Calculated properties

[r²SCAN] ordered MgS₀.₂₅Se₀.₇₅ (space group Pmm2): me* = 0.24 m_e
[PET-MAD-S 1.6 (machine-learned potential)] PtAgCuAl (space group Pmmm), +0.8% biaxial strain in the (001) plane: mean atomic volume = 15 A^3/atom
[r²SCAN] Pb2Y2ZnW2O12 (space group R-3), -0.5% biaxial strain in the (0001) plane: mean atomic volume = 13 A^3/atom
[HSE06+D3(BJ)] C₉H₇As₃ (space group P1̄): calculated direct band gap = 1.397 eV, directional harmonic mean hole mass ⟨1/mh*⟩⁻¹ = 2.046 m_e
[GGA-PBEsol] CaYPd₅AsP (space group P4mm): mean density of states in a window of roughly ±0.2 eV centred on EF = 0.248 states/eV per atom
[BEEF-vdW] GePtS2Te2 (space group P-3m1), on the lattice of GeSnS2Te2: calculated bandgap energy = 0.0 eV
[r²SCAN] Ca₄SbSe₂Cl (space group I4/mmm): calculated direct band gap = 1.598 eV
[LDA] LiYbCu₂P₂ (space group P3̄m1): mean atomic volume = 14 A^3/atom